DFT results

the reaction CH3CNHCH3* → CH3CNHCH2* + H* on Ru(0001) was studied in harmonic transition-state theory on r2SCAN+rVV10//rev-vdW-DF2 (remark: the same calculation in rev-vdW-DF2 missed its lab check on barriers), where its log10 of the forward rate constant in s⁻¹ (200 °C) equals 6.0, its log10 of the forward rate constant in s⁻¹ (300 °C) equals 7.2, its log10 of the forward rate constant in s⁻¹ (400 °C) equals 8.0 and its log10 of the backward rate constant in s⁻¹ (300 °C, per site at unit coverages) equals 4.2.

dissociation of adsorbed Mo(cyclo[CCHCHCHCH])(CH$_2$CHCH$_2$)(CO)$_2$ into Mo(CH$_2$CHCH$_2$)(CO)$_2$* and cyclo[CCHCHCHCH]* on Mo(111) was studied in harmonic transition-state theory on optB88-vdW//rev-vdW-DF2 (remark: the same calculation in rev-vdW-DF2 missed its lab check on barriers; the saddle has no imaginary mode on a rigid slab; the barrier may be far too high, as the path may not begin at the reactant's lowest pose), where its log10 of the forward rate constant in s⁻¹ (200 °C) equals 9.1, its log10 of the forward rate constant in s⁻¹ (300 °C) equals 9.7, its log10 of the forward rate constant in s⁻¹ (400 °C) equals 10.2 and its log10 of the backward rate constant in s⁻¹ (300 °C, per site at unit coverages) equals 2.1.